First-principles data

| Formula | Symmetry | Case | Theory | Electronic DOS in a window of about ±0.4 eV centered on the Fermi energy [states/eV per atom] |
|---|---|---|---|---|
| TiAgCuAl | #216 | - | r²SCAN | 0.509 |
| Ba5Al5P | #187 | neutral P on the Al site (P(Al)) (6-fold site), supercell size: 44 atoms | r²SCAN | 0.416 |